{"formula": "Hg4Au3AgSe3S", "sg": "P1", "xc": "SOGGA", "remark": "doubtful: it includes the strain energy of another functional's geometry", "energy of mixing from AgAu3Hg4S4 and AgAu3Hg4Se4 in the P-1 structure [meV/atom]": 2.265}
{"formula": "RuRh4", "sg": "R-3m", "case": "(10-11) surface, 9.2 Å film", "xc": "r2SCAN+SOC", "work function [eV]": 4.79}
{"formula": "Ga4BNP4", "sg": "Cm", "xc": "PBEsol", "formation energy [eV/atom]": -0.29}
{"formula": "Ti2ZrScP2 (1 0 0)", "sg": "I4mm", "case": "7.3 Å thick film", "xc": "HSE12s", "remark": "doubtful: it includes the strain energy of another functional's geometry", "surface energy [J/m2]": 2.07}
{"formula": "AlY6Te2", "sg": "P-62m", "case": "neutral Te-on-Y antisite (Te_{Y}) (11-fold site), 27-site supercell, all Δμ = 0 relative to the elemental phases", "xc": "HSE06", "remark": "doubtful: it includes the strain energy of another functional's geometry", "formation energy [eV]": -1.51}
{"formula": "Ir2Ca3Si4", "sg": "C2/m", "case": "neutral native Ir interstitial (Ir_{i}), 27-atom simulation cell", "xc": "r2SCAN+SOC", "density of states within about 0.4 eV of the Fermi level [states/eV per atom]": 0.349}
{"formula": "Ba2NCl", "sg": "R-3m", "case": "Te substituting for Cl, 1 in 7", "xc": "DD-PBE0", "remark": "doubtful: the k-mesh, or the interpolation on it, may be too coarse", "theoretical widest gap near the Fermi level [eV]": 1.742}
{"formula": "CrK2OF5", "sg": "C2/c", "case": "neutral missing K atom (v_{K}), 36-atom simulation cell", "xc": "LDA+U", "net spin moment of the cell [μB]": 3, "largest spin moment on one atom [μB]": 0.931}
{"formula": "chalcopyrite-type SnZnP2", "case": "Bi substitutional on P (Bi_{P}), 1 of 16 replaced", "xc": "PBEsol", "substitution energy [eV]": 1.15}
{"formula": "KLiZnTe2", "sg": "C2/m", "case": "(110) surface, 8.3 Å film", "xc": "LDA", "remark": "doubtful: it includes the strain energy of another functional's geometry", "surface energy [J/m2]": 0.58}
{"formula": "Ca2SiO4", "sg": "C2/c", "case": "(010) surface, 11.0 Å film", "xc": "PBEsol", "theoretical band gap [eV]": 3.80}
{"formula": "U2RuC2", "sg": "I4/mmm", "case": "O substituting for C, 1 in 10", "xc": "PBEsol", "lattice constant a [Å]": 3.400, "lattice constant c [Å]": 12.31, "mean distance from the doped site to its 6 nearest neighbours [Å]": 2.369, "change in volume per atom [%]": 0.131}
{"formula": "Na3Ba3As2Bi", "case": "(10-10)-oriented slab, approximately 7 Å thick, indexed in the ordered unit cell, with Ca on the outermost Ba sites", "xc": "HISS", "theoretical smallest direct gap [eV]": 0.703}
{"formula": "AlNiTi2 (1 0 0)", "sg": "I4/mmm", "case": "8.2 Å thick film", "xc": "HSE06", "density of states within about 0.2 eV of the Fermi level [states/eV per atom]": 0.575}
{"formula": "GaZn3Ba", "sg": "I4mm", "case": "neutral native Zn interstitial (Zn_{i}), 25-atom simulation cell", "xc": "r²SCAN", "density of states within about 0.4 eV of the Fermi level [states/eV per atom]": 0.401}
{"formula": "IrSbTe", "sg": "P213", "xc": "N12-SX", "theoretical smallest direct gap [eV]": 1.704}